{"formula": "Pb5SeTe4", "sg": "R-3m, #166", "xc": "GGA-PBEsol", "unit-cell parameter a [Å]": 4.508, "unit-cell edge length c [Å]": 55.17, "mass density [g/cc]": 8.340, "average nearest-neighbor distance ⟨d_NN⟩ [Å]": 3.172, "minimum interatomic distance [Å]": 3.080}
{"formula": "arsenic telluride", "case": "freestanding sheet", "xc": "PBE+D3(BJ)", "VBM depth below vacuum [eV]": 4.3}
{"formula": "Ba2MoWO8", "sg": "I-4, #82", "xc": "r²SCAN", "remark": "doubtful", "effective mass of electrons [m0]": 2.28}
{"formula": "CdHgTe2", "sg": "R3m, #160", "case": "neutral Hg vacancy (VHg) (site 1 of 2), 32-atom cell, from the pure elements", "xc": "PET-MAD-S 1.6 (machine-learned potential)", "energy of formation [eV]": 1.5}
{"formula": "AgCrSeTe", "sg": "R3m, #160", "xc": "LDA", "polycrystalline shear modulus in the Voigt-Reuss-Hill approximation [GPa]": 23.70, "Young's modulus E in the Hill approximation [GPa]": 63.63, "second-order elastic constant C11 [GPa]": 82.55, "second-order elastic constant C12 [GPa]": 38.48, "second-order elastic constant C13 [GPa]": 64.57, "second-order elastic constant C33 [GPa]": 168.1}
{"formula": "AlBN2 (11-20) surface", "sg": "P3m1, #156", "case": "12.8 Å film", "xc": "HSE06@PBE", "VBM depth below vacuum [eV]": 5.3}
{"formula": "C54 TiGe2", "sg": "Fddd", "case": "(100) surface, 3.7 Å film", "xc": "MS2", "electronic density of states near the Fermi level (within about 0.2 eV) [states/eV per atom]": 0.568}
{"formula": "HfZrTiSiO8", "sg": "Imm2", "xc": "GGA-PBEsol", "aggregate shear-wave velocity V_S [km/s]": 4.124, "Debye temperature derived from elastic moduli [K]": 620.8}
{"formula": "InAlO3", "sg": "R-3c", "xc": "GGA-PBE", "mass density [g/cc]": 6.112, "average nearest-neighbor distance ⟨d_NN⟩ [Å]": 1.965, "unit-cell parameter a [Å]": 5.233, "unit-cell edge length c [Å]": 13.05, "average distance between In and its 3 nearest neighbours [Å]": 2.081}
{"formula": "InSb3Se3Te3", "sg": "P1, #1", "case": "neutral Te vacancy (VTe) (next to 2 In and 1 Sb), 30-atom cell, from the pure elements", "xc": "LDA", "remark": "doubtful: it includes the strain energy of another functional's geometry", "energy of formation [eV]": 1.3}
{"formula": "Si", "sg": "P-3m1", "case": "neutral Si vacancy, 36-atom cell, from the pure elements", "xc": "GGA-PBE", "energy of formation [eV]": 3.3, "experimental value": "Si (Fd-3m): vacancy formation energy 3.6 eV (error 0.2 eV)"}
{"formula": "Ti2CoCuSb2", "sg": "R3m, #160", "xc": "GGA-PBEsol", "remark": "doubtful", "electronic density of states near the Fermi level (within about 0.2 eV) [states/eV per atom]": 0.890}
{"formula": "CsRbNi2Cl6", "sg": "P-6m2, #187", "xc": "r²SCAN", "unit-cell parameter a [Å]": 7.114, "unit-cell edge length c [Å]": 5.922}
{"formula": "MoW2S6", "sg": "Cm", "case": "sheet, 1 layer", "xc": "r2SCAN+D3(BJ)", "effective mass of electrons [m0]": 0.35}
{"formula": "B32 sodium thallide", "case": "substitutional In on the Tl site (InTl), 25% In", "xc": "PBE+D3(BJ)", "electronic density of states near the Fermi level (within about 0.4 eV) [states/eV per atom]": 0.313}
{"formula": "MgZnHfSnO6", "sg": "R3, #146", "xc": "HSE03", "calculated energy band gap [eV]": 4.6}